Calculated properties

[r2SCAN] Al1 Ge3 Ni4 [Cm, #8], (31-2) surface plane, spin-restricted: surface energy = 1.6 J/m²
[r2SCAN] LiCaMgSiN3 [C2/m], (11-1) surface: surface energy = 1.3 J/m²
[PBEsol] Ca1 Ge2 Ni2 [I4/mmm, #139], (103) surface plane, spin-restricted: surface energy = 1.1 J/m²
[r2SCAN] Hf6NiGa2 [P-62m], (11-21) surface, no spin: surface energy = 2.0 J/m²
[r2SCAN] Ca5Si3 [I4/mcm], (102) surface: surface energy = 0.8 J/m²
[r2SCAN] Ru4 Si1 V3 [R-3m, #166], (01-18) surface plane: surface energy = 2.5 J/m²
[r2SCAN] Be1 Ca2 N2 [I4/mmm, #139], (110) surface plane: surface energy = 0.8 J/m²
[r2SCAN] Mn3FeAl4 [P4/mmm], (103) surface: surface energy = 1.7 J/m²
[r2SCAN] beta-Ti3Au [Pm-3n, #223], (100) surface plane: surface energy = 2.1 J/m²
[r2SCAN] Fe3Co4Ga [P4/mmm], (001) surface: surface energy = 2.5 J/m²
[r2SCAN] Mn4Co5Ga [R-3m], (0001) surface: surface energy = 2.3 J/m²
[r2SCAN] Zr3Mn2Ga6 [Pmmn], (102) surface: surface energy = 1.6 J/m²
[r2SCAN] Mg14ZnGa [P-6m2], (0001) surface: surface energy = 0.6 J/m²
[r²SCAN+D4] P4O3S6 [P21/m], (110) surface: surface energy = 0.1 J/m²
[r2SCAN] In2Sn3S7 [P21/m], (101) surface: surface energy = 0.2 J/m²
[r2SCAN] NbSi [Pnma], (110) surface: surface energy = 1.7 J/m²
[r²SCAN+rVV10] H1 K1 S3 [P21, #4], (001) surface plane: surface energy = 0.3 J/m²
[r2SCAN] As1 Be1 Cs1 O4 [Pna21, #33], (100) surface plane: surface energy = 0.4 J/m²
[r²SCAN+rVV10] AgCu2SbTe4 [I-42m], (312) surface: surface energy = 0.5 J/m²
[r²SCAN+rVV10] ZnInAsS [R3m], (01-18) surface: surface energy = 0.6 J/m²
[r2SCAN] Au1 In5 Sr2 [Cmcm, #63], (132) surface plane: surface energy = 0.6 J/m²
[r²SCAN+U] Ni2 O5 S1 [I41/amd, #141], (112) surface plane: surface energy = 0.8 J/m²
[PBEsol] Fe13 Ge2 [P-1, #2], (010) surface plane: surface energy = 2.3 J/m²
[r2SCAN] chalcopyrite cadmium silicon arsenide [I-42d, #122], (102) surface plane: surface energy = 0.7 J/m²
[r²SCAN+rVV10] 1T-zirconium diselenide [P-3m1, #164], (0001) surface plane: surface energy = 0.2 J/m²
[r2SCAN] Ca2MoO5 [C2], (111) surface: surface energy = 0.8 J/m²
[r2SCAN] Rh1 Ti5 [Cmcm, #63], (010) surface plane: surface energy = 1.9 J/m²
[r2SCAN] Hg4 S6 Si1 [Cc, #9], (100) surface plane (remark: perhaps lowered by a distortion): surface energy = 0.3 J/m²
[r2SCAN] chalcopyrite ZnSnP2 [I-42d], (112) surface (remark: may be polar): surface energy = 1.0 J/m²
[r2SCAN] B1 Fe6 Si2 [P-62m, #189], (30-31) surface plane: surface energy = 2.4 J/m²
[r2SCAN] Cr2 V3 [I4/mmm, #139], (001) surface plane: surface energy = 2.5 J/m²
[r2SCAN] Co3 Fe2 Mn1 [P4/mmm, #123], (203) surface plane: surface energy = 2.8 J/m²